DFT (r2SCAN) run on fluorite PtAl2(110) under a thin melt-quenched TiN layer, layer of 45 atoms per nm², mean of 2 samples, 148 Å² surface cell (remark: not checked against measurements; a learned potential made the layer; so thin a layer can crystallize, which makes the result depend on the cell) finished: fraction of reflected electrons with conserved in-plane wavevector = 0.29, fraction of electrons reflected into a different band = 0.53